Calculated properties

DFT-r2SCAN predicts that Ti$_4$NiInN$_2$ (titanium nickel indium nitride) (space group P-6m2) has a plasma frequency of 2.52 eV, an rms band velocity at the Fermi level of 2.34 ×10⁵ m/s, a ρ·λ of 19.7 ×10⁻¹⁶ Ω m², a lowest plasma frequency ω$_p$ of 1.42 eV, a highest plasma frequency ω$_p$ in any direction of 2.92 eV and a product of resistivity and electron mean free path along the most favourable axis of 14.7 ×10⁻¹⁶ Ω m².

DFT-r2SCAN gives Ta$_4$CoAs (tantalum cobalt arsenide) (space group I422) (remark: metallic, and in good metals electrons carry most of the heat) a Wiedemann–Franz estimate of κ$_e$ at room temperature of 8.3 W/mK, a B/G of 1.76, a v$_l$ of 5.17 km/s, a shear wave velocity of 2.94 km/s, a Debye velocity of 3.27 km/s, a T$_D$ of 386 K and a minimum lattice contribution to the thermal conductivity of 0.97 W/mK.

DFT-r2SCAN predicts that K2PmTbO4 (space group P2/m) has a ΔH$_f$ of -2.9 eV atom⁻¹.

r2SCAN+U shifted to the HSE06 gap predicts that CoCr$_2$TiO$_6$ (cobalt chromium titanium oxide) (space group R3) has a lowest photon energy with direct absorption coefficient α$_{dir}$ ≥ 1 μm⁻¹ of 3.67 eV, a calculated absorption edge offset above E$_g$ of 0.10 eV, a lowest photon energy with direct absorption coefficient α$_{dir}$ ≥ 10 μm⁻¹ of 3.71 eV, a direct absorption coefficient at 589 nm of 0.00 per μm and an ideal solar cell efficiency for a 0.5 μm thick absorber with direct absorption only of 0.6 %.

r2SCAN+rVV10 gives C$_7$H$_9$FN$_2$O$_2$ (space group P-1) a splitting of the top two valence bands of 0.00 eV.

r2SCAN+rVV10 predicts that indium sulfide bromide (InSBr) (space group P3m1) has a shortest In–S distance of 2.52 Å and a shortest In–Br distance of 2.87 Å.

r2SCAN+rVV10 predicts that KTlAgCl$_4$ (potassium thallium silver chloride) (space group Cmcm) has a shortest Ag–Cl distance of 2.48 Å, a shortest Tl–Cl distance of 2.99 Å and a shortest K–Cl distance of 3.06 Å.

DFT-r2SCAN predicts that intermetallic Ag$_5$Au$_2$In (space group Pbam) has a ΔH$_f$ of -0.1 eV atom⁻¹.

r2SCAN+rVV10 predicts that RbSiH (space group P21/m) has an electric field gradient V$_{zz}$ at H of 1.21 ×10²¹ V/m², a H-site field-gradient asymmetry parameter of 0.03, a H NQCC (absolute value) of 0.084 MHz and a position of the highest-frequency peak in the hydrogen NQR spectrum of 0.063 MHz.

r2SCAN+U+rVV10 predicts that Tl$_3$Co$_2$Br$_8$ (thallium cobalt bromide) (space group P-1) has a PDOS(E$_F$) of thallium 6s orbitals per eV per atom of Tl of 0.37, a PDOS(E$_F$) of thallium 6p orbitals per eV per atom of Tl of 0.025, a PDOS(E$_F$) of cobalt 3d orbitals per eV per atom of Co of 0.19 and a PDOS(E$_F$) of bromine 4p orbitals per eV per atom of Br of 0.43.

r2SCAN+rVV10 gives C$_{24}$H$_{24}$Cl$_6$Cu$_2$N$_4$O$_8$ (space group P-1) a mean Bader charge on nitrogen atoms of -0.71 e, a mean Bader charge on hydrogen atoms of 0.09 e, a mean Bader charge on copper atoms of 1.19 e, a mean Bader charge on carbon atoms of 0.39 e, a mean Bader charge on oxygen atoms of -1.22 e and a mean Bader charge on chlorine atoms of -0.19 e.

DFT-r2SCAN predicts that Sn$_3$PS$_4$F$_3$ (space group R3) has a stiffness coefficient c$_{15}$ of 0.2 GPa.

DFT-r2SCAN gives Ca$_3$Zn$_2$Ge$_4$ (calcium zinc germanide) (space group C2/m) a ratio of absorption cross-section to particle volume for a small sphere suspended in water at wavelengths of 400 to 700 nm of 8.8 μm²/μm³ and a ratio of absorption cross-section to particle volume for a small sphere suspended in water at wavelengths of 700 to 1350 nm of 3.5 μm²/μm³.

DFT-r2SCAN gives FeNi14Pd (space group Amm2) a site-projected magnetic moment of Fe of 3.18 μ_B and a site-projected magnetic moment of Pd of 0.31 μ_B.

r2SCAN+rVV10 predicts that La2RhAs2 (space group P63/mmc) has a ρλ along the worst axis of 145 ×10⁻¹⁶ Ω m².

r2SCAN+rVV10 gives Rb$_3$MnSc$_3$Te$_8$ (rubidium manganese scandium telluride) (space group R-3m) a PDOS(E$_F$) of manganese 3d orbitals per eV per atom of Mn of 0.32, a PDOS(E$_F$) of scandium 3d orbitals per eV per atom of Sc of 0.070, a PDOS(E$_F$) of tellurium 5s orbitals per eV per atom of Te of 0.004 and a PDOS(E$_F$) of tellurium 5p orbitals per eV per atom of Te of 0.37.

r2SCAN+rVV10 gives C20H18Cr (space group P21/c) a m*$_h$,b of 28 m_e.

DFT-r2SCAN predicts that intermetallic CoNiCu$_2$ (space group R3m) has an electric field gradient V$_{zz}$ at Co of 2.08 ×10²¹ V/m², a Co-site field-gradient asymmetry parameter of 0.00, a Co NQCC (absolute value) of 21.1 MHz, a position of the highest-frequency peak in the cobalt NQR spectrum of 4.52 MHz, an electric field gradient V$_{zz}$ at Ni of -0.11 ×10²¹ V/m² and a Ni-site field-gradient asymmetry parameter of 0.00.

DFT-r2SCAN gives Y$_2$Pt$_3$AuGe$_4$ (yttrium platinum gold germanide) (space group P-4m2) a modulus of rigidity of 29.9 GPa, an elastic modulus of 83.6 GPa, a negative ratio of transverse to axial strain of 0.40, a density of 11.1 g/cm³, an incompressibility K of 137 GPa and a universal anisotropic index of 0.43.

DFT-r2SCAN predicts that Ca$_7$Sn$_3$O$_2$ (calcium tin oxide) (space group Cmmm) has a ρλ along the worst axis of 118 ×10⁻¹⁶ Ω m².

DFT-r2SCAN predicts that Ba$_3$Ni(CN)$_3$ (space group P6$_3$/m) has a reflectance (λ = 450 nm) of 24 %, a reflectance (λ = 550 nm) of 37 %, a reflectance (λ = 633 nm) of 38 % and a reflectance (λ = 650 nm) of 39 %.

r2SCAN+rVV10 predicts that C$_6$H$_4$N$_4$S (space group Pbcn) has an average Bader volume of C of 9.3 Å³, an average Bader volume of H of 2.8 Å³, an average Bader volume of N of 18.2 Å³ and an average Bader volume of S of 24.0 Å³.

DFT-r2SCAN gives Ba5ZnGa2 (space group I4/mcm) a volume scaling exponent of the magnetic moment of 0.33 and an incompressibility K of 17.9 GPa.

r2SCAN+U predicts that CuMg14NiO16 (space group Pmmm) has a stiffness coefficient c$_{44}$ of 143 GPa, a stiffness coefficient c$_{55}$ of 142 GPa and a stiffness coefficient c$_{66}$ of 149 GPa.